First-principles data

compound & case & method & remark & ¹¹⁵In nuclear quadrupole coupling constant (C_Q) [MHz] \\
\hline
InGaZnO$_{4}$ (amorphous, low density, 4.75 g/cm³) & In atom (bonded to 5 O at 2.04 to 2.20 Å), sample 6, generated by quenching, no defect introduced & LAK on r²SCAN geometries & such values missed their lab check, which had only other elements; a learned potential made the glass & -150 \\